crystal & space group & theory & result \\
\hline
MgPdAg & Cmmm & r2SCAN & density 8.11 g/cm³; cohesive energy 3.32 eV/atom; states at Fermi level 0.25 per eV per atom \\
Sb3O3(BO3) & R3 & r²SCAN+rVV10 & density 4.79 g/cm³; energy above competing phases 110 meV/atom; cohesive energy 4.81 eV/atom \\
NaAlTe2 & I-42d & r2SCAN & density 3.74 g/cm³; cohesive energy 3.14 eV/atom \\
HgV$_2$O$_6$ & C2/m & r2SCAN & density 5.53 g/cm³; energy above competing phases -15 meV/atom; cohesive energy 5.04 eV/atom \\
RbInSiS$_4$ & I222 & r²SCAN+rVV10 & density 3.00 g/cm³; cohesive energy 3.96 eV/atom \\
LiBePO$_4$ & P6$_4$22 & r²SCAN+rVV10 & density 2.48 g/cm³; cohesive energy 5.62 eV/atom \\
K2Ta2WO9 & P31m & r2SCAN & density 6.85 g/cm³; energy above competing phases 21 meV/atom; cohesive energy 6.41 eV/atom \\
LiScF$_4$ & I4/mcm & r2SCAN & density 3.42 g/cm³; energy above competing phases 35 meV/atom; cohesive energy 5.39 eV/atom \\
Na3VS4 & P-43n & r²SCAN+rVV10 & density 2.11 g/cm³; energy above competing phases 88 meV/atom; cohesive energy 3.73 eV/atom \\
La$_2$NiPdI & Cm & r2SCAN & density 6.72 g/cm³; energy above competing phases 41 meV/atom; cohesive energy 4.48 eV/atom; states at Fermi level 0.55 per eV per atom \\
YTaC$_2$ & R$\bar{3}$m & r2SCAN & density 9.28 g/cm³; energy above competing phases -13 meV/atom; cohesive energy 7.46 eV/atom; states at Fermi level 0.14 per eV per atom \\
LuTiO$_3$Cl & C2/m & optB86b-vdW & density 5.88 g/cm³; energy above competing phases -9 meV/atom \\
TmNi2In & Fm-3m & r2SCAN & density 10.28 g/cm³; energy above competing phases 68 meV/atom; states at Fermi level 0.59 per eV per atom \\
Li$_2$SnTeO$_6$ & Pnn2 & r2SCAN & density 5.41 g/cm³; energy above competing phases -10 meV/atom; cohesive energy 4.32 eV/atom \\
TaOF$_3$ & Cmcm & r²SCAN+rVV10 & density 6.59 g/cm³; energy above competing phases -46 meV/atom; cohesive energy 6.17 eV/atom \\
Li$_2$PtBi & F$\bar{4}$3m & r2SCAN & density 10.09 g/cm³; cohesive energy 3.34 eV/atom; states at Fermi level 0.30 per eV per atom \\